Computed values

With r²SCAN, we obtain for K4BeP2 (R-3m) an energy of formation of -0.52 eV/atom.